DFT results

| Compound | Space group | Theory | 450 nm reflectance [%] | 550 nm reflectance [%] | 633 nm reflectance [%] | 650 nm reflectance [%] |
|---|---|---|---|---|---|---|
| TaRh₄In₃ intermetallic | P4/mmm, #123 | r2SCAN | 47 | 50 | 52 | 52 |